At the rev-vdW-DF2 level, the band of the C-C stretch of CH bonded to two C and Hf (mixed with the bend of CH bonded to two C and Hf; C-C stretch of CH3 bonded to C; the 3rd highest in wavenumber of 3 such; 2 modes per cell) at the reacting site after the step O-H* + Hf(MeCp)2Me(OMe) → O-Hf(MeCp)2Me* + MeOH on α-cristobalite SiO2(101) with 4.9 single silanols per nm² (1.6 nm² cell) (remark: the product may have lower forms) shows an average bond length for the stretching mode of 1.420 Å.